r2SCAN meta-GGA run on NiPt₂CoFe₆ (P4mm, tetragonal), at 2.5 GPa finished: magnetic moment per atom = 2.10 Bohr magnetons per atom
TASK run on PbSrTeO₆ (P312, trigonal) finished: electron effective mass m* = 0.60 m₀
r2SCAN+rVV10 run on Pb2CdBr6 (P-31m), -1% uniaxial strain along [11-20] finished: E(ε) − E(0) = 0.309 meV/atom, tension-positive uniaxial stress = -0.252 GPa
HSE06+D3(BJ) run on As₄SO₇ (P1̄, triclinic) finished: theoretical bandgap = 4.14 eV
r2SCAN+D3(BJ) run on MgSnS3 (R-3) finished: ρ = 3.839 g/cm^3, average nearest-neighbor distance = 2.518 Å, length of lattice vector a = 6.424 Å, c-axis lattice parameter = 17.37 Å, ⟨d⟩ from the Mg site to its 3 NNs = 2.518 Å
SevenNet-l3i5 (machine-learned potential) run on TaTiO₄ (I4̄m2, tetragonal) finished: elastic stiffness constant C11 = 116.7 GPa, elastic stiffness constant C12 = 377.2 GPa, elastic stiffness constant C13 = 109.4 GPa, elastic stiffness constant C33 = 112.4 GPa, elastic stiffness constant C44 = 33.05 GPa
DFT (PBEsol) run on AuAgNi₂Se₈ (C2/m, monoclinic) finished: average DOS within approximately ±0.4 eV of the Fermi level = 0.469 states/eV per atom
HSE06 hybrid DFT run on Ga₆InSb₇ (R3, rhombohedral) finished: volume per atom = 29.7 Å³/atom